Simulation summary

At the r2SCAN+rVV10 level, PtIr7 (Fm-3m, cubic) shows a calculated band-gap energy of 0.00 eV. At the r2SCAN+rVV10 level, five-layer Aurivillius Ti5Bi4Sr2O18 (Aea2, orthorhombic) shows a calculated direct band gap of 2.57 eV. At the PBEsol, with HSE06's band energies level, Cd2SiS4 (I-4) (carriers: both) shows an electron mobility along the highest-mobility axis (full matrix elements) of 210 cm²/Vs, a basal-plane electron mobility (tetragonal, trigonal or hexagonal crystal) of 210 cm²/Vs, an electron mobility along the c axis of a tetragonal, trigonal or hexagonal crystal of 160 cm²/Vs, a μ(m*_DOS/m_0)^(3/2) for electrons of 26 cm²/Vs, an electron transport relaxation time τ_e of 30 fs and a magnitude of the thermoelectric power α for electron doping of 10¹⁸ cm⁻³ within that model of 290 μV/K. According to HSE06, CuAg2SbSe4 (I-42m, tetragonal) has a calculated band-gap energy of 0.00 eV. According to r2SCAN+DMFT at 600 K with J = 0.2 eV and a fixed double counting, GaCrCo2 Heusler alloy (j: 0.2, double counting: fixed, bands: r2scan, kelvin: 600) has a relative change in ρ at one-tenth of the assumed scattering rate of 65 %. At the r2SCAN level, Nd2Rh3Pb5 (Cmc21) shows an E_form of -0.50 eV/atom. At the r2SCAN+rVV10 level, layered NbLiO2 shows an E_form of -2.67 eV/atom. At the G0W0 with spin-orbit coupling level, ordered AlSb0.5As0.5 (P-4m2, tetragonal) shows a calculated band-gap energy of 1.45 eV. At the r2SCAN level, Mg2CaAs2 (P-3m1, trigonal) shows an ε_elec from r2SCAN of 7.67. At the r2SCAN+rVV10 level, tetragonal TaNaO3 (P4/mbm, tetragonal) shows a magnetization M of 0.00 μB/atom. Experiment gives Os (P63/mmc) a bulk modulus of 418 GPa (hcp). At the r2SCAN level, Os (P63/mmc, hexagonal) shows a bulk modulus of 430 GPa. At the r2SCAN level, the (010) surface of Sc2Cu5Ga3 (Cmc21) shows a surface energy of 1.58 J m-2. According to r2SCAN, Ti5Te4 (I4/m, tetragonal) has a largest atomic magnetic moment of 1.19 μB, a μ_0M of 0.00 T, an absolute spin polarisation at the Fermi level of 0.00 % and an energy gain of the FM state over the most stable alternative spin configuration of -52 meV per magnetic atom. At the Meep, on r2SCAN level, Pd2BaSb2 (P4/nmm, tetragonal) shows a wire-grid extinction ratio (ER) at λ = 365 nm of 20.4 dB and a 365 nm transmittance as a wire-grid polarizer of 65 %. According to perturbation theory (r2SCAN), NbSe2I2 (C2/m) has a high-frequency dielectric constant ε_∞ used in the AMSET calculation of 6.9. At the r2SCAN level, Ti4WIr3 (I4/mmm) shows a bulk modulus of 235 GPa. According to r2SCAN+rVV10, the (11-20) surface of Bi2GeSe4 (R3m) has a surface energy of 0.52 J m-2. At the r2SCAN+rVV10 level, ordered Mg0.75Zn0.25Te (I-42m, tetragonal) (temperature: 300) shows a lattice thermal conductivity along the most conductive direction at room temperature (BTE, r2SCAN) of 11.16 W m-1 K-1, an isotopically pure average lattice thermal conductivity at room temperature (r2SCAN, BTE) of 11.46 W m-1 K-1, a fractional four-phonon contribution to the inverse lifetime of heat-carrying phonons at room temperature from Boltzmann transport theory at the r2SCAN level of 18.0 %, a Λ at κ_cum/κ_L = 0.5 (r2SCAN phonon BTE, 300 K) of 225.5 nm, a lattice contribution to the thermal conductivity along a at room temperature (Boltzmann transport, r2SCAN functional) of 11.16 W m-1 K-1 and a r2SCAN lattice thermal conductivity κ_L in the b direction at room temperature from the phonon Boltzmann equation of 11.16 W m-1 K-1. At the r2SCAN level, CaTi2SnO6 (Pmc21) shows a bulk modulus of 122 GPa. According to derived from AMSET without the carriers' screening of phonons (r2SCAN's bands fitted to HSE06's, with spin-orbit coupling), and from the phonons' Boltzmann equation (r2SCAN), ordered AlSb0.125As0.875 (F-43m, cubic) has a dimensionless figure of merit at 600 K, optimised over electron concentration, with the phonon thermal conductivity scaled from 300 K of 0.0302. At the HSE06 level, Ti2Mg3O7 (Cmc21, orthorhombic) shows a magnetization M of 0.00 μB/atom. At the r2SCAN, of the electrons alone, at long wavelengths level, Na2Zr(OH)6 (P-3) shows a birefringence Δn of 0.068 and a refr. index of 1.628. At the r2SCAN+rVV10 level, a (010)-oriented Y3As2S surface (Immm, orthorhombic) shows an E_vac − E_F of 2.92 eV. According to HSE06, Ba3Zr2O7 (I4/mmm) has a calculated direct band gap of 4.85 eV and a calculated SOC-corrected band gap of 4.68 eV.